Computed values

Crystal, Theory, Remark, Result
gas-phase formation of WO2(PH2)Cl and HCl from WO2Cl2 and PH3 by protonolysis, ωB97M-V//ωB97X-D3(BJ), this method missed its lab check on activation energies, activation enthalpy ΔH‡ at 298 K for the singlet pathway from isolated reactants 121.7 kJ mol⁻¹
protolytic ligand substitution of TaBr5(g) with (CH3)2NNH2(g) that produces Ta(CH3N(CH3)NH)Br4(g) and releases HBr(g), PBE0-D3(BJ)//ωB97X-D3(BJ), the same calculation in ωB97M-V missed its lab check on activation energies, activation enthalpy ΔH‡ at 298 K for the singlet pathway from isolated reactants -12.5 kJ mol⁻¹
the gas-phase protolysis SiH3N(CH3)2 + PH3 → CH3N(CH3)SiH2PH2 + H2, CCSD(T)//ωB97X-D3(BJ), the same calculation in ωB97M-V missed its lab check on activation energies, activation enthalpy ΔH‡ at 298 K for the singlet pathway from isolated reactants 221.0 kJ mol⁻¹
gas-phase protolysis TaH3Cp2 + HCl → TaH2Cp2Cl + H2, ωB97M-V//ωB97X-D3(BJ), this method missed its lab check on activation energies, activation enthalpy ΔH‡ at 298 K for the singlet pathway from isolated reactants 67.4 kJ mol⁻¹
gas-phase formation of Ta(CH3O)(NH2)4 and CH3OH from Ta(CH3O)2(NH2)3 and NH3 by protonolysis, ωB97M-V//ωB97X-D3(BJ), this method missed its lab check on activation energies; the saddle lies below the separated products, activation enthalpy ΔH‡ at 298 K for the singlet pathway from isolated reactants 43.7 kJ mol⁻¹
gas-phase formation of In(CH3)Cl2 and CH4 from In(CH3)2Cl and HCl by protonolysis, CCSD(T)//ωB97X-D3(BJ), "the same calculation in ωB97M-V missed its lab check on activation energies; its basis overbinds saddles with such heavy atoms, so the barrier is probably too low", activation enthalpy ΔH‡ at 298 K for the singlet pathway from isolated reactants 37.5 kJ mol⁻¹
vapor-phase ligand metathesis of SnCl4 with Ga(CH3)3 giving Sn(CH3)Cl3 and Ga(CH3)2Cl, ωB97M-V//ωB97X-D3(BJ), not checked against measurements, activation enthalpy ΔH‡ at 298 K for the singlet pathway from isolated reactants 14.0 kJ mol⁻¹
protolytic ligand substitution of RhCl3(g) with HN(CH3)2(g) that produces Rh(N(CH3)2)Cl2(g) and releases HCl(g), ωB97M-V//ωB97X-D3(BJ), this method missed its lab check on activation energies; a ground state's spin is unsure, "TS enthalpy relative to isolated reactants (triplet surface, T = 298 K) -16.9 kJ mol⁻¹"
the gas-phase protolysis Sn(CH3)3F + HF → Sn(CH3)2F2 + CH4, r2SCAN-D4//ωB97X-D3(BJ), the same calculation in ωB97M-V missed its lab check on activation energies, activation enthalpy ΔH‡ at 298 K for the singlet pathway from isolated reactants 46.4 kJ mol⁻¹
the gas-phase protolysis SiClF(CH3)2 + HF → SiClF2CH3 + CH4, r2SCAN-D4//ωB97X-D3(BJ), the same calculation in ωB97M-V missed its lab check on activation energies, activation enthalpy ΔH‡ at 298 K for the singlet pathway from isolated reactants 120.5 kJ mol⁻¹
vapor-phase SiHCl insertion into a bond of Si(CH3)4 producing CH3SiHClSi(CH3)2CH3, CCSD(T)//ωB97X-D3(BJ), the same calculation in ωB97M-V missed its lab check on activation energies, activation enthalpy ΔH‡ at 298 K for the singlet pathway from isolated reactants 73.0 kJ mol⁻¹
vapor-phase ligand metathesis of SiH2Br2 with BH3 giving SiH3Br and BH2Br, CCSD(T)//ωB97X-D3(BJ), "not checked against measurements; its basis overbinds saddles with such heavy atoms, so the barrier is probably too low", activation enthalpy ΔH‡ at 298 K for the singlet pathway from isolated reactants 47.7 kJ mol⁻¹